Calculated properties

Formula; System; Functional; Remark; Average bond length for the stretching mode [Å]
(101)-oriented alpha-cristobalite SiO2 with 4.9 Q3 Si-OH surface sites per nm²; band of the O-H stretch of weakly hydrogen-bonded OH bonded to Mg and Si (one mode per cell) at the reacting site after the step Mg-O-H* + Hf(NMe2)4 → Mg-O-Hf(NMe2)3* + HNMe2 (earlier: MgCp2 binds at O-H and loses Cp as CpH, then H2O replaces the grafted group's Cp with OH, releasing CpH), cell area 1.6 nm²; rev-vdW-DF2; the product may have lower forms; 0.985